{"compound": "rhombohedral Y8AuAs3Te4", "space_group": "R-3m", "method": "r²SCAN+rVV10", "per-atom electron population of the occupied Y(4d) states": 2.1, "per-atom electron population of the occupied Au(5d) states": 9.5, "barycentre of the filled part of the Au 5d band referenced to the Fermi energy [eV]": -5.26, "per-atom electron population of the occupied As(4s) states": 1.5, "barycentre of the filled part of the As 4s band referenced to the Fermi energy [eV]": -11.25, "per-atom electron population of the occupied As(4p) states": 4.0}